First-principles data

an interstitial Co atom in amorphous hydrogenated silicon carbonitride, a-SiCN:H, containing 39 at.% H (charge state 0, averaged over the lowest-energy site in each cell) was studied in DFT (r2SCAN) (remark: this method missed its lab check; the glass is a bond-switching model), where its distance between Co and the closest atom equals 1.70 angstrom.
Within HSE06 on r2SCAN geometries, a Zn atom (bonded to 3 O; 3.45 Å from the defect) at interstitial H (charge -1; as H on metal; nearest metals In at 1.9 Å, In at 2.1 Å, Ga at 3.1 Å, Zn at 3.3 Å and Zn at 3.5 Å) in InGaZnO4 in a low-density amorphous state at 5.24 g/cm³ (remark: such values missed their lab check; a learned potential made the glass; usually not the lowest form at this charge) is found to have a ⁶⁷Zn NMR quadrupolar coupling parameter C_Q of 54.2 MHz.
Within r2SCAN+rVV10, Mg4 cluster on H-terminated Si(111) (one H per top Si atom) (putative global minimum, unreacted with the surface) (remark: this method missed its lab check; a larger cell may hold a lower, longer shape; rests on an intact structure that is metastable against reacting with the surface) is found to have an energy gain per atom on clustering of isolated adatoms (positive if clustering is favourable) of 0.41 eV, a ΔE for detaching one adatom to infinite separation on the surface of 0.80 eV, a ΔE per atom relative to bulk metal of 1.30 eV, a per-atom atomisation energy of the adsorbed cluster into gas-phase atoms, leaving the clean slab of 0.52 eV and a dissociation energy into adsorbed 2-atom and 2-atom clusters of 1.23 eV.
Within one-shot HSE06 on r2SCAN+rVV10 orbitals and geometries, a slab model of the tetragonal HfO2 (001) surface (P42/nmc, free-standing, 6 cation layers) (reference cell for hkl: 3.6 × 3.6 × 5.2 Å, adsorbate loading per face: 2 HF per 25 Å²) (remark: this method missed its lab check; it may have no barrier to the lower form; sensitive to the arrangement of H; only metastable; the k-mesh can miss a band edge) is found to have an ionisation energy from the bulk band edge (mean of both faces) of 8.62 eV.
Within optB88-vdW//r2SCAN+rVV10, the reaction Ru(EtCp)(dmpd) → C14H19Ru* + H* (by C-H scission; Ru(EtCp)(dmpd) = (2,4-dimethylpentadienyl)(ethylcyclopentadienyl)ruthenium) at a full inhibitor layer of butanethiol (bound by BuSH → C4H9S* + ½ H2; 5.7 per nm²), less one molecule per cell, on clean Ru(0001) surface (slab cell with a surface area of 1.57 nm²) (remark: not checked against measurements; a higher saddle may lie on the way) is found to have a transition-state energy referenced to the reactants at infinite separation of 1.93 eV, a ΔE‡ (from the adsorbed state) of 2.75 eV and a transition-state energy difference between the inhibited and uninhibited surfaces (inhibited − uninhibited, each at its best site) of 2.98 eV.
Fe replacing Sn in tetragonal rutile SnO2 (charge -1, spin 5/2, about D2h symmetry, nucleus: Sn with 6 O at 2.05 to 2.07 Å, 4.76 Å from the atom with the most spin, mean of 4 alike) was studied in PBEsol on HSE06 geometries (remark: the isotropic part lacks core polarization), where its isotropic ¹¹⁹Sn hyperfine coupling constant A_iso equals -1.22 MHz and its ¹¹⁹Sn dipolar hyperfine coupling T (A∥ = a_iso + 2T) equals -0.24 MHz.
CH3F adsorbed on Si-terminated C54-TiSi2(111) was studied in RPBE//rev-vdW-DF2 (remark: the same calculation in rev-vdW-DF2 missed its lab check), where its binding energy to the surface (negative if bound) equals 0.06 eV and its formation energy taking CH4(g), HF(g) and H2(g) as reference states equals 1.27 eV.
the C54 TiSi2(001) / about 10 Å of melt-quenched TiN / C54 TiSi2(001) junction (the lowest in energy of 3 small samples, listed from the bottom up, close-packed rows parallel, with a the shortest axis and c the longest) was studied in LAK + Landauer transport (remark: the same calculation in r2SCAN missed its lab check on sharp joins of pure metals; a learned potential made the glass), where its RA equals 5.86 fΩ m², its electron reflection coefficient R (mean) equals 76.1 % and its Landauer G/A equals 0.1297 ×10¹⁵ S/m².
Ca-Ti co-doped wurtzite GaN with 16.7% Ca and 16.7% Ti on the cation sites ((0001) film, in-plane biaxial strain 0%, a single quasi-random Ga32Ca8Ti8N48 configuration) was studied in DFT (LDA) (remark: not checked against measurements), where its longitudinal acoustic velocity along c (open circuit) equals 7.00 km/s.
Within PBEsol on rescaled r2SCAN geometries (VASP), one Bi atom replacing one Si atom at the (5,3)-type triple Shockley SF on (0001) in SiC (P63mc) (4H host, Zhdanov sequence running toward the Si-terminated surface, +1 charge state, energy zero at its bulk hexagonal site on the polar SF's lower-energy side) (remark: not checked against measurements; uncertain by about 0.01 eV from the potential step across the fault) is found to have a site energy E_site in cubic (ABC) stacking at a distance of 0.9 Å from the central plane of the fault in the anion-face direction of 0.199 eV, an E_site at d = 1.6 Å from the fault center (cation-face side, hexagonal layer) of 0.189 eV and a site energy E_site in cubic (ABC) stacking at a distance of 3.5 Å from the central plane of the fault in the anion-face direction of 0.125 eV.
Within transition-state theory on HSE06-D3(BJ)//r2SCAN+rVV10, the reaction [C5H7O2]* + Ru(cymene)(chd) → [C5H7O2]Ru(cymene)* + chd (Ru(cymene)(chd) = (1,3-cyclohexadiene)(p-cymene)ruthenium) at a full inhibitor layer of acetylacetone (enol) (bound by Hacac + NH2* → C5H7O2* + NH3; 3.4 per nm²) on amorphous Si3N4 with 4.3 NH2 and 4.3 NH per nm² (1.16 nm² cell, gas at 10 Pa) (remark: not checked against measurements; its edge-sharing tetrahedra may be unusually reactive; no saddle was found; one patch of a glass that a learned potential made; the products lie above the transition state; the slab has a lower form; with estimated vibrations) is found to have a log10 of the site-normalised net rate (s⁻¹) at 150 °C, parallel reactions not considered of -27.8, a log10 of the site-normalised net rate (s⁻¹) at 250 °C, parallel reactions not considered of -22.5 and a log10 of the site-normalised net rate (s⁻¹) at 350 °C, parallel reactions not considered of -18.9.
Within r2SCAN on HSE06 geometries, C on O's site next to Mg on Si's site in alpha-quartz SiO2 (P3221) (charge 0, spin 1, about C1 symmetry, nucleus: C with 1 O at 1.35 Å and 1 Si at 1.84 Å, part of the defect and with the most spin) (remark: the ground state is unsure; in a test radical the isotropic part was over 25% off the all-electron value) is found to have a ¹³C Fermi contact term a of 253 MHz and a dipolar part of the ¹³C hyperfine interaction, (A∥ − A_iso)/2 of -40.1 MHz.
Within r2SCAN+rVV10//rev-vdW-DF2, Ti(N(CH3)2)2(HCl)(NH)Cl adsorbed on N/Ti-terminated TiN(100) (remark: the same calculation in rev-vdW-DF2 missed its lab check) is found to have a formation energy referenced to solid Ti and gas-phase CH4, NH3, HCl and H2 of -2.94 eV.
Within B2GP-PLYP-D3(BJ)//ωB97X-D3(BJ), the gas-phase dissociative ionization e⁻ + B(allyl)Me2 → B(allyl)Me + CH3⁺ + 2 e⁻ (remark: not checked against measurements) is found to have a thermochemical threshold at 0 K of 13.44 eV.
One H2 molecule in non-crystalline Nb2O5 (at the bottleneck of one simulation cell, within a ring of 6 Nb and 6 O, centered 1.95 Å from the nearest atom of the unperturbed glass, shortest contact H···O 1.93 Å) was studied in transition-state theory on r2SCAN+rVV10 (remark: not checked against measurements; a learned potential made the glass; uncertain by an order of magnitude or more; a real film may be far more permeable), where its log_10 of the 25 °C dilute-gas permeability through that cell, expressed in mol s⁻¹ m⁻¹ Pa⁻¹ equals -26.7, its log_10 of the 200 °C dilute-gas permeability through that cell, expressed in mol s⁻¹ m⁻¹ Pa⁻¹ equals -21.7 and its log_10 of the 400 °C dilute-gas permeability through that cell, expressed in mol s⁻¹ m⁻¹ Pa⁻¹ equals -19.1.
Within RPBE//rev-vdW-DF2, Ti7Cl16 (Pnnm) (remark: not checked against measurements; open d shells are described poorly without a U) is found to have a heat of formation at 298 K from solid titanium and Cl2 gas at 1 bar, with harmonic phonons of -1.424 eV per atom.
anatase TiO2 (101) (bulk I41/amd, free-standing slab, 4 cation layers) (under +2% biaxial strain, clean surfaces) was studied in r2SCAN+rVV10 (remark: not checked against measurements), where its average bond length d_avg in cation layer 1 from the surface (mean of both sides of the slab) equals 1.932 angstrom and its average bond length d_avg in cation layer 2 from the surface (mean of both sides of the slab) equals 1.956 angstrom.
Within transition-state theory on HSE06-D3(BJ)//r2SCAN+rVV10, the reaction InMe3 → InMe2* + Me* (InMe3 = trimethylindium) on amorphous Al2O3 with 7.2 OH per 100 Å² of surface (surface cell area 1.11 nm², p = 10 Pa) (remark: r2SCAN+rVV10 missed its lab check on sticking probabilities; includes a surface proton's move; one patch of a glass that a learned potential made; the slab has a lower form; with estimated vibrations) is found to have a log k (base 10, k in s⁻¹) for the surface reaction from the adsorbed state at 250 °C of 8.0.
A pair made of Li replacing Zn and H in an interstitial position in wurtzite ZnO (0 charge state, C_3v configuration) was studied in HSE06 at r2SCAN's lattice, where its H–O bond length at the defect equals 0.961 angstrom, its H...O separation between the hydrogen of the defect and the closest acceptor it points towards equals 2.592 angstrom and its average Li–O bond length over 3 bonds to the defect Li equals 1.868 angstrom.
Within rev-vdW-DF2, the reaction Al(N(CH3)3)* → Al* + N(CH3)3* on W(110) (remark: the barrier may be too low, as DFT didn't follow the whole path) is found to have a d(Al–N) at the transition state for the bond being cleaved of 3.17 angstrom, a ν‡ (magnitude of the imaginary frequency, fixed slab) of 59 cm⁻¹, a transition-state net Bader charge of the adsorbate of 0.70 e and a ZPE(TS) − ZPE(reactant state) of -0.08 eV.
The reaction La* + F* + CH3OH(g) → La(OCH3)* + HF(g) at a top La atom (originally bonded to 9 F) on LaF3(0001) slab (A = 1.33 nm² per surface cell) was studied in HSE06-D3(BJ)//r2SCAN+rVV10 (remark: not checked against measurements), where its ΔE_rxn for the ligand-uptake step equals 0.49 eV.
Interstitial Al in Al2Ti (Cmmm) (Al-Al dumbbell on Al's site, oriented about ⟨001⟩, with the a axis shorter than b) was studied in DFT (r2SCAN), where its relaxation volume in a 96-site supercell equals 23.4 Å^3.
the gas-phase protolysis Ir(C2H4)2Cp + CH3OH → Ir(C2H4)2(CH3O) + CpH was studied in transition-state theory with Eckart tunneling on ωB97M-V//ωB97X-D3(BJ) (remark: this method missed its lab check on rates), where its log10 per-collision reaction probability (HPL, 100 °C) equals -27.0, its log10 per-collision reaction probability (HPL, 200 °C) equals -21.2, its log10 per-collision reaction probability (HPL, 300 °C) equals -18.0 and its log10 per-collision reaction probability (HPL, 400 °C) equals -16.1.
A free-standing 4.95 nm thick (111) film of Cu (Fm-3m) (24 atomic layers, 300 K, current along [1-21]) was studied in PBEsol on rescaled r2SCAN geometries (remark: not checked against measurements), where its ballistic electrical conductance per unit transverse length equals 69.0 G₀/nm, its area-normalized ballistic conductance equals 1.08 ×10¹⁵ S/m², its ballistic conductance per area normalized to the bulk value equals 0.953 and its ratio of electrical conductivity to that of the bulk for a common constant relaxation time equals 0.929.